Calculated properties

sodium nickel selenide (Na2Ni3Se4) [Fmmm, #69] was studied in r2SCAN meta-GGA, where its mean electron effective mass equals 0.59 electron masses. Dy4FNa5O16Si4 [I-4, #82] was studied in r2SCAN meta-GGA, where its mean electron effective mass equals 0.51 electron masses.